We ran r2SCAN+rVV10 on a-Ge40Sb14Te46 (remark: a learned potential made the glass) and found that its harmonic heat capacity (100 K) is 0.187 J/(g K), its harmonic heat capacity (150 K) is 0.212 J/(g K), its harmonic heat capacity (200 K) is 0.222 J/(g K), its harmonic heat capacity (250 K) is 0.228 J/(g K), its harmonic heat capacity (300 K) is 0.231 J/(g K) and its harmonic heat capacity (400 K) is 0.234 J/(g K).
We ran r2SCAN+rVV10 on a-Sb58Se42 (remark: a learned potential made the glass) and found that its harmonic heat capacity (500 K) is 0.238 J/(g K) and its harmonic heat capacity (600 K) is 0.239 J/(g K).